Computed values

Calculations on a neutral Co vacancy in Hf3Co (space group Cmcm) (24-atom cell, Co-rich) with SOGGA (remark: doubtful: it includes the strain energy of another functional's geometry) yield a defect formation energy of 1.8 eV.

Calculations on a neutral F vacancy (site 2 of 3) in CrGe2F6 (space group P-1) (36-atom cell) with rVV10 yield a calculated electronic gap between occupied and empty levels of 0.216 eV.

With DFT-PBEsol, we obtain for titanium platinum gallium antimonide (Ti2Pt2GaSb) (space group #122) an enthalpy of formation of -0.8 eV/atom.

With OFR2, we obtain for Zn substituting for Ir in IrO2 (space group Pa-3) (1 in 16) (remark: doubtful: it includes the strain energy of another functional's geometry) a ΔE_sub of -0.8 eV.

Calculations on a neutral Si vacancy (4-fold site) in YNi3Si3 (space group I4/mmm) (28-atom cell) with DFT-PBEsol yield an electronic density of states near the Fermi level (within about 0.4 eV) of 0.474 states/eV per atom.

Calculations on GeSi5 (space group #38) with M06-SX yield a calculated largest energy gap near the Fermi level of 0.825 eV and a calculated electronic gap between occupied and empty levels of 0.825 eV.

Calculations on the intermetallic CaAuZn2 (001) surface (space group #63) (10.2 Å film) with r²SCAN+SOC yield a specific surface energy of 1.0 J/m².

With HISS, we obtain for the (10-10) surface of CsMgBr3 (space group P63/mmc) (6.5 Å film) a calculated min. direct gap of 5.903 eV.

With r²SCAN+rVV10, we obtain for Cr substituting for Ni in La2NiPtO6 (space group C2/m) (1 in 4) (remark: not the ground state; doubtful: the moment doesn't fit the electron count, so bands are partly filled on this k-mesh) a net spin magnetization integrated over the cell of 9.114 μ_B and a maximum spin magnetic moment on a single atom of 2.651 μ_B.

With rVV10, we obtain for a free-standing 2D crystal of ordered Zr0.75Ti0.25Se2 (space group #166) (1 layer) (remark: doubtful: the gap is so narrow that the bands may be crossed or inverted) a calculated min. direct gap of 0.144 eV.

Calculations on a Ba-for-Cs substitution (Ba_{Cs}) in cesium silver fluoride (Cs2AgF5) (space group #123) (12.5% Ba) with DFT-HSE06 (remark: doubtful: the cells may be in different spin or electronic states, so their differences needn't come from the stated change) yield a calculated largest energy gap near the Fermi level of 3.584 eV, a calculated electronic gap between occupied and empty levels of 0.000 eV, a net spin magnetization integrated over the cell of 5 μ_B and a maximum spin magnetic moment on a single atom of 0.625 μ_B.

With DFT-PBEsol, we obtain for a (100) film of Rh3Pt7 (about 14 Å thick ({110} on the underlying cubic axes), with Ru for the outermost Pt) an electronic density of states near the Fermi level (within about 0.2 eV) of 1.619 states/eV per atom, a near-EF spin polarization of 6.22 % and a maximum spin magnetic moment on a single atom of 0.894 μ_B.